Calculated properties

- B1 MgS: r²SCAN+rVV10 binding energy of a hydrogen-like donor 32.3 meV, orbital radius of a hydrogen-like donor 16.0 Å, static permittivity that screens a point charge 13.8
- chalcopyrite ZnGeN$_2$: r2SCAN meta-GGA binding energy of a hydrogen-like donor 26.2 meV, orbital radius of a hydrogen-like donor 26.9 Å, static permittivity that screens a point charge 10.2
- orthorhombic SrBi$_2$Se$_4$ in #74: r²SCAN+rVV10 binding energy of a hydrogen-like donor 2.2 meV, orbital radius of a hydrogen-like donor 55.4 Å, static permittivity that screens a point charge 55.3
- Ruddlesden-Popper Rb$_2$CdCl$_4$: r²SCAN+rVV10 binding energy of a hydrogen-like donor 192.12 meV, orbital radius of a hydrogen-like donor 5.5 Å, static permittivity that screens a point charge 8.6